According to HSE06 hybrid DFT, Gd5O4(SeO3)2Cl3 (C2/m, #12) has a theoretical band gap of 5.3 eV.
At the r2SCAN meta-GGA level, Sc6NbAl5 (Immm, #71) shows a theoretical band gap of 0.0 eV.
At the HSE06 hybrid DFT level, YFeF5 (C2/c) shows a theoretical band gap of 4.3 eV.
At the HSE06 hybrid DFT level, Ba2UO3N (Immm) shows a theoretical band gap of 3.2 eV.